compound & symmetry & case & functional & remark & result \\
\hline
rhombohedral Mg$_2$CdF$_6$ & R-3 & pair: Cd Mg & PET-MAD, in a cluster expansion on structures that the potential relaxed and DFT didn't & not scaled to DFT & proportion of anti-site defects at 1000 K (MLIP-based CE, DFT-scaled) 66.7 %; energy of ordering from an MLFF-trained cluster expansion scaled to density functional theory 1 meV per atom \\
cubic Fr$_2$TeAt$_6$ & Fm-3m & - & r2SCAN+rVV10 & - & formation energy from the elements -0.78 eV/atom \\
monoclinic CoB$_2$O$_4$F$_2$ & Cm & - & r2SCAN+rVV10 & - & V/N 8.2 A^3/atom \\
cubic Ti$_2$CO & Fd-3m & - & r2SCAN meta-GGA & - & density ρ 5.14 g/cc; energy above the convex hull of competing phases -66 meV per atom; cohesive energy E$_c$ 6.91 eV/atom; electronic density of states at the Fermi level N(E$_F$) 0.34 per eV per atom \\